First-principles data

## TaTiSi in P-62m, hexagonal, on the lattice of ZrTiSi
hybrid DFT (HSE06) results
density of states within about 0.2 eV of the Fermi level: 0.476 states/eV per atom

## Y4AuZn in P4/mmm, tetragonal
DFT (r2SCAN) results
density of states within about 0.2 eV of the Fermi level: 1.291 states/eV per atom

## In2CuAu in Amm2, orthorhombic
HISS results
remark: doubtful: it relaxed to a cell whose proportions differ from the given one's by over 8%
density of states within about 0.2 eV of the Fermi level: 0.297 states/eV per atom
mean Fermi velocity: 10.77 10⁵ m/s

## Ni2CuAl3 in Cmmm, at 10 GPa
HISS results
density of states within about 0.2 eV of the Fermi level: 0.186 states/eV per atom

## TaV5C3 in R3, rhombohedral
WC results
remark: doubtful: the average over energy may be far from the value at the Fermi level itself, and can even change the other way
density of states within about 0.2 eV of the Fermi level: 0.420 states/eV per atom

## VCuNi in P-6m2, hexagonal, on the lattice of VPtNi
DFT (PBEsol) results
density of states within about 0.2 eV of the Fermi level: 0.990 states/eV per atom
mean Fermi velocity: 2.665 10⁵ m/s

## GdIr2Ga2 in I4/mmm, tetragonal, +2% uniaxial strain along [001], other dimensions held
PBEsol+SOC results
density of states within about 0.2 eV of the Fermi level: 0.601 states/eV per atom
largest spin moment on one atom: 6.758 μB
largest orbital moment on one atom, in size: 0.047 μB

## YZrN2 in P4/mmm
DFT (r2SCAN) results
density of states within about 0.2 eV of the Fermi level: 0.215 states/eV per atom
mean Fermi velocity: 8.985 10⁵ m/s
Drude plasma energy (mean over directions): 6.217 eV
Drude plasma energy (in the basal plane): 6.242 eV
Drude plasma energy (along c): 6.168 eV
resistivity times mean free path, ρλ (mean over directions): 12.30 10⁻¹⁶ Ω m²

## AuIn2 in P4/mmm, tetragonal, on the lattice of PdIn2
r²SCAN-L results
density of states within about 0.2 eV of the Fermi level: 0.303 states/eV per atom

## LiNbCu4 in F-43m
WC results
density of states within about 0.2 eV of the Fermi level: 0.688 states/eV per atom

## TiPt2S2Se4 in P3m1, -1.5% biaxial strain in the (0001) plane
rVV10 results
density of states within about 0.2 eV of the Fermi level: 0.261 states/eV per atom
energy relative to the unstrained cell: 4.479 meV/atom
mean in-plane stress, positive in tension: -2.247 GPa

## HfZrSe3Te in P3m1, +1% biaxial strain in the (0001) plane
r²SCAN+rVV10 results
density of states within about 0.2 eV of the Fermi level: 0.115 states/eV per atom
energy relative to the unstrained cell: 2.055 meV/atom
mean in-plane stress, positive in tension: 1.207 GPa

## LaPtSb in P6_3mc, hexagonal
rSCAN results
density of states within about 0.2 eV of the Fermi level: 0.261 states/eV per atom

## RbSrMg4 in F-43m, cubic, on the lattice of BaSrMg4
DFT (PBEsol) results
remark: doubtful
density of states within about 0.2 eV of the Fermi level: 0.803 states/eV per atom

## ScNiMg in P-62m
DFT (LDA) results
density of states within about 0.2 eV of the Fermi level: 0.899 states/eV per atom

## C2Si3 in Imm2, orthorhombic
DFT (r2SCAN) results
density of states within about 0.2 eV of the Fermi level: 0.283 states/eV per atom